Crystal & System & Method & Remark & Length of the new Mo-O bond in the product [Å] & Length of the new Cl-La bond in the product [Å] \\
\hline
(0001) facet of hexagonal La$_{2}$O$_{3}$ bearing 10.0 hydroxyl (OH) groups per square nanometer & reaction MoO2Cl2 → MoO2Cl* + Cl*, 1.20 nm² cell & r2SCAN+rVV10 & other bonds change too; the product is barely a minimum; the slab has a lower form; the surface has many forms, and lower ones may exist & 1.86 & 2.99 \\